Computed values

According to ωB97M-V/SMD//B3LYP-D4, the reaction of aqueous HF with GeH2(SiH3)-H (a cluster model of SiGe) that breaks the Ge-H bond (direct mechanism with no adduct intermediate, 3 additional explicit waters, etchant concentration 1 mol/L) (remark: this method missed its lab check; ωB97M-V's barriers for Ge and SiGe are far above those from measured etch rates) has a gas-phase electronic part of the Gibbs energy barrier at 25 °C of 128.9 kJ/mol, a continuum solvation part of the Gibbs energy barrier at 25 °C of -27.3 kJ/mol, a zero-point part of the Gibbs energy barrier at 25 °C of -2.1 kJ/mol, a thermal enthalpy part of the Gibbs energy barrier at 25 °C of 0.2 kJ/mol and an entropic (-TΔS) part of the Gibbs energy barrier at 25 °C of 46.6 kJ/mol.
At the optB88-vdW//rev-vdW-DF2 level, CHCHCHCC adsorbed on the Mo/N-terminated (001) surface of β-Mo2N (remark: the same calculation in rev-vdW-DF2 missed its lab check) shows a formation energy (against CH4(g) and H2(g)) of 4.55 eV.
At the r2SCAN+rVV10 level, Pb-doped polar orthorhombic Hf0.5Zr0.5O2 (Pca2₁) with Pb on 6.25% of cation sites and charge-compensating vacancies on 3.12% of O sites (zero stress, single Hf15Zr15Pb2O62 SQS cell, homogeneous polarization switching with polar and spacer layers interchanged) shows a volume per cation site (at the transition state) of 34.10 Å³ and a theoretical band gap (at the transition state) of 3.40 eV.
According to r2SCAN-D4/SMD//B3LYP-D4, the reaction of aqueous OH⁻ with Si(OSiH3)(SiH3)2-H (a cluster model of the native oxide on silicon) that breaks the Si-H bond (3 additional explicit water molecules, 1 M etchant, associative mechanism) (remark: this method missed its lab check; in ωB97M-V/SMD it lies below a neighboring minimum, so is no barrier from that side) has a Gibbs energy of the first transition state relative to the separated reactants (Si-O forms and H transfer, 25 °C) of 30.4 kJ/mol.
At the harmonic transition-state theory on optB88-vdW//rev-vdW-DF2 level, Al(CH3)2Br_ads → Al(CH3)2_ads + Br_ads on aluminum-terminated Al3Ti(110) (remark: the same calculation in rev-vdW-DF2 missed its lab check on barriers; an adsorbate has partly split; only an estimate, as no saddle converged) shows a log10 of the forward rate constant in s⁻¹ (200 °C) of 13.0, a log10 of the forward rate constant in s⁻¹ (300 °C) of 13.0 and a log10 of the forward rate constant in s⁻¹ (400 °C) of 12.9.
According to rev-vdW-DF2//r2SCAN+rVV10, HNEtMe adsorbed on bare α-Al2O3(0001) (adsorbed as the whole molecule, 0.73 per square nanometre) has an adsorption energy (negative if bound) of -2.08 eV.
According to r2SCAN+rVV10//rev-vdW-DF2, an adlayer of NH3 on Si/Ti-terminated C54-TiSi2(131) (axes a < b < c) (1.11 nm² cell) (remark: not checked against measurements) has a mean adsorption energy per adsorbate (negative if bound) (0.9 per nm²) of -1.57 eV, a mean adsorption energy per adsorbate (negative if bound) (3.6 per nm²) of -1.19 eV, a mean adsorption energy per adsorbate (negative if bound) (5.4 per nm²) of -0.91 eV and a mean adsorption energy per adsorbate (negative if bound) (6.3 per nm²) of -0.82 eV.
According to PBEsol on HSE06 geometries, Al on Si's site next to a vacancy of Si in diamond cubic Si (Fd-3m) (charge 0, spin 1/2, about C2h symmetry, nucleus: Si with 3 Si at 2.36 to 2.40 Å and 1 Al at 2.77 Å, with the most spin, mean of 2 alike) (remark: sensitive to the k-mesh) has a net spin on the atom (in its Voronoi cell) of 0.127 electrons.
According to ωB97M-V/SMD//B3LYP-D4, Si–C scission (cluster: SiF3-CH3, model for: low-k OSG, etchant: aq. OH⁻) (4 additional explicit water molecules, 1 M etchant, associative mechanism) (remark: this method missed its lab check) has an electronic energy of the reactant complex relative to the separated reactants of -17.1 kJ/mol, an electronic energy of the first transition state relative to the separated reactants (Si-O forms and H transfer) of -17.4 kJ/mol, an electronic energy of the first intermediate relative to the separated reactants (adduct) of -119.6 kJ/mol, an electronic energy of the second transition state relative to the separated reactants (Si-O forms) of -73.0 kJ/mol, an electronic energy of the second intermediate relative to the separated reactants (adduct) of -76.8 kJ/mol and an electronic energy of the third transition state relative to the separated reactants (Si-C breaks and H transfer) of 34.6 kJ/mol.
According to LAK on r2SCAN geometries, an O atom (bonded to 1 Ga and 2 Zn; to 1 Ga and 3 Zn without the defect; 2.82 Å from the defect) at interstitial H (charge -1; as H on metal; nearest metals Ga at 1.5 Å, Zn at 2.2 Å, Zn at 2.3 Å, Zn at 2.9 Å and Zn at 3.4 Å) in Ga-Zn-O in the amorphous phase (Ga:Zn at. ratio 1:2) (remark: such values missed their lab check; a learned potential made the glass; usually not the lowest form at this charge) has a quadrupole coupling C_Q of ¹⁷O of 4.30 MHz.
At the r2SCAN+rVV10 level, Ge(OMe)4 adsorbed on α-cristobalite SiO2(101) with 4.9 single silanols per nm² (coverage 0.61 per nm², intact) (remark: this method missed its lab check) shows an adsorption energy (negative if bound) of -1.13 eV.
According to ωB97M-V//ωB97X-D3(BJ), the gas-phase dissociation 1,3-C4F6⁻ → CF2CFCCF2 + F⁻ (parent molecule: hexafluoro-1,3-butadiene) (remark: not checked against measurements) has a dissociation energy at 0 K of 1.56 eV.